WC-type niobium nitride, +0.5% uniaxial strain parallel to [0001] by MACE-MPA-0 (machine-learned potential) (remark: without LO-TO splitting) → top optical phonon 543 cm-1
AlFeNiRu [F-43m] by revPBE → density of states within about 0.2 eV of the Fermi level 0.754 states/eV per atom, mean Fermi velocity 2.493 10⁵ m/s, spin polarisation near the Fermi level -62.63 %, largest spin moment on one atom 2.963 μB